Formula & Case & Functional & Remark & Adsorption energy (negative if bound) [eV] \\
\hline
TiI4 adsorbed on amorphous SiO2 with 4.1 OH per nm² & coverage 0.69 per nm², intact & rev-vdW-DF2//r²SCAN+rVV10 & the same calculation in r2SCAN+rVV10 missed its lab check; one small patch, and a learned potential made the glass; the surface is metastable, as it has a lower form & -0.60 \\